Calculated properties

Compound & Case & Functional & Remark & lg(k$_{f}$/s⁻¹), ZPE-corrected, at 125 °C & lg(k$_{f}$/s⁻¹), ZPE-corrected, at 400 °C & log10(k$_{reverse}$ [s⁻¹]) at 125 °C, incl. ZPE & log10(k$_{reverse}$ [s⁻¹]) at 400 °C, incl. ZPE \\
\hline
a Si dangling bond (backed by two Si and one O) near the interface of SiO2 on Si(001) (model 3) & 0.7 Å into the Si from interface 2, total charge 0, reaction: Si• + H2 → Si-H + H & HSE06 + transition-state theory with a kT/h prefactor & one path at one site in one model; the released atom ends up bonded, not free; this method missed its lab check & 8.6 & 10.6 & 8.5 & 10.5 \\
a Si dangling bond (backed by two C and one N) near the interface of nitrided SiO2 on 4H-SiC(11-20) & 0.6 Å into the 4H-SiC from interface 1, total charge 0, reaction: Si-H → bare Si + H in a nearby bond & HISS + transition-state theory with a kT/h prefactor & one path at one site in one model; the bonds that change differ from those named; the same calculation in HSE06 missed its lab check & -30.7 & -12.6 & 5.3 & 8.6 \\